Calculated properties

crystal, symmetry, case, theory, limiting barrier from rutile TiO2 by HSE06 [eV], barrier for electrons from rutile TiO2 by HSE06 at the most stable face [eV], barrier for holes from rutile TiO2 by HSE06 [eV]
CuAlSiTe4, I-4, (100) surface, "band alignment (HSE06, as a correction to r2SCAN+rVV10)", -2.17, 0.24, -2.17